formula & space group & system & expt. & method & result \\
\hline
GaAlAsP & Pmm2 & at 3 GPa & - & GGA-PBEsol & longest distance from P to its first shell of neighbours 2.352 Å; change in volume -3.492 % \\
Ruddlesden–Popper Sr3Ti2O7 & I4/mmm & - & band gap 3.2 eV (layered perovskite) & r²SCAN & calculated band gap 2.35 eV \\
Hf3TaFe8 & P3m1 & - & - & SCAN & calculated band gap 0.00 eV \\
LaYO3 & P3m1 & -0.75% uniaxial strain along [1-100] & - & PBE0 & calculated smallest direct gap 6.772 eV \\
Ga$_{2}$Al$_{2}$GeO$_{8}$ & C2/m, No. 12 & - & - & GGA-PBEsol & volume 10.3 Å³/atom \\
AlB$_{3}$N$_{3}$P & Cm, No. 8 & - & - & GFN1-xTB (tight binding) & elastic Debye temperature 782.3 K \\
Na$_{4}$SiGeO$_{6}$ & Cm, No. 8 & - & - & PBEsol0 & calculated smallest direct gap 5.867 eV \\
Fe$_{5}$NiTe$_{6}$ & P$\bar{3}$m1, No. 164 & - & - & GGA-PBE & energy of formation 0.02 eV/atom \\
Na$_{2}$NbPO$_{6}$ & R32, No. 155 & - & - & revPBE & volume 16.5 Å³/atom \\
beta-BiI & C2/m, No. 12 & (100) in-plane biaxial strain of +1.2% & - & PET-MAD-S 1.6+D3(BJ) (machine-learned potential) & energy relative to the unstrained cell 0.931 meV/atom; mean in-plane stress, positive in tension 0.313 GPa \\
HfMoCN & P3m1, No. 156 & - & - & WC & density of states within about 0.2 eV of the Fermi level 0.686 states/eV per atom; mean Fermi velocity 3.153 10⁵ m/s \\
TiRuO$_{4}$ & Cmmm, No. 65 & +2.4% [001]/[010] shear strain & - & CHGNet 0.3.0 (machine-learned potential) & energy relative to the unstrained cell 0.397 meV/atom; shear stress 0.932 GPa \\